First-principles data

At the MACE-MPA-0 (machine-learned potential) level, Zr3Co2Cu in P4/mmm (+0.5% biaxial strain in the (001) plane) shows a strain energy of 0.338 meV atom⁻¹ and an average in-plane stress (tensile positive) of 0.652 GPa.